Calculated properties

Hg2SnSe4 in I-4, (001) surface, ending in half a plane of Hg over 2 Se, from the bulk band edges by HSE06 hybrid DFT -> electron affinity (EA) 4.88 eV
Au4Ga3 (101) surface in #139, Au termination above Ga, Au and Ga by r2SCAN meta-GGA -> E_surf 0.76 J/m²
Al2CaO6Si in #9, Si vacancy by HSE06 hybrid DFT (remark: further charges may be stable) -> charge-state transition level (+2/+1) referenced to the VBM 0.00 eV, charge-state transition level (+2/+1) under the CBM 6.64 eV, charge-state transition level (+1/−1) referenced to the VBM 2.02 eV, charge-state transition level (+1/−1) under the CBM 4.63 eV, charge-state transition level (−1/−3) referenced to the VBM 2.86 eV, charge-state transition level (−1/−3) under the CBM 3.79 eV
NiSi3P3 in P21, (100) surface, ending in SiP over Si and, on the other side, ending in Si over 2 P by r2SCAN meta-GGA -> average surface energy 0.82 J/m², isotropic part of the mean tensile surface stress 3.0 N/m
quartz (O2Si) in #154, O-site C neighboring a Na interstitial defect by HSE06 hybrid DFT (remark: C_O–Na_i(+3) may not be converged; the host may rearrange around C_O–Na_i(+3)) -> association energy for (C_O-Na_i) (q = +3) from C_O (q = +2) + Na_i (q = +1) (positive = bound) -1.60 eV
C3Hf4N in #166 by r2SCAN meta-GGA -> mean atomic volume 12.3 Å³ per atom
BaF4 in P21/m, (010) surface, ending in BaF4 over BaF4, from the bulk band edges by HSE06 hybrid DFT -> ionization energy 8.56 eV
Wadsley–Roth Nb9O25P (120) surface in #82, O termination above O, O, O and O by r2SCAN meta-GGA -> outward displacement of the outermost O atoms relative to the slab centre 0.14 Å